compound  symmetry  method  hole eff. mass (directional harmonic avg.) [m₀]
CAuClSe  Cmcm  TASK  1.301